Calculated properties

| Crystal | Space group | System | Functional | Remark | Result |
|---|---|---|---|---|---|
| tetragonal palladium monosulfide | - | arsenic on the sulfur site (As_S), in the growth regime where the defect forms most readily | r2SCAN with HSE06 band edges | - | energy of formation for net charge +1 with the electron chemical potential at the VBM 0.25 eV; energy of formation for net charge 0 with the electron chemical potential at the VBM 0.99 eV; energy of formation for net charge -1 with the electron chemical potential at the VBM 1.84 eV |
| ordered CdSe0.25S0.75 | R3m | fluorine on the sulfur site (F_S), Wyckoff 3a (0, 0, 0.56), at the chemical potential limit that most favors the defect | r2SCAN+rVV10 with HSE06 band edges | - | energy of formation for net charge +1 with the electron chemical potential at the VBM -0.22 eV; energy of formation for net charge 0 with the electron chemical potential at the VBM 1.47 eV; energy of formation for net charge -1 with the electron chemical potential at the VBM 3.16 eV |
| BiO(IO3) (bismuthyl iodate) | Pca2_1 | carbon on the oxygen site (C_O), Wyckoff position 4a at (0.15, 0.7, 0.23), chemical potentials set by the host's decomposition phases | r2SCAN+rVV10 with HSE06 band edges | further charges may be stable | energy of formation for net charge +3 with the electron chemical potential at the VBM 3.69 eV; energy of formation for net charge +2 with the electron chemical potential at the VBM 4.68 eV; energy of formation for net charge +1 with the electron chemical potential at the VBM 6.84 eV; energy of formation for net charge 0 with the electron chemical potential at the VBM 9.69 eV; energy of formation for net charge -1 with the electron chemical potential at the VBM 11.10 eV; energy of formation for net charge -2 with the electron chemical potential at the VBM 13.28 eV |
| scheelite-type barium tungsten oxide | I4_1/a | nitrogen on the oxygen site (N_O), in the growth regime where the defect forms most readily | r2SCAN with HSE06 band edges | - | energy of formation for net charge +3 with the electron chemical potential at the VBM -1.99 eV; energy of formation for net charge +2 with the electron chemical potential at the VBM -1.15 eV; energy of formation for net charge 0 with the electron chemical potential at the VBM 2.60 eV; energy of formation for net charge -1 with the electron chemical potential at the VBM 5.30 eV |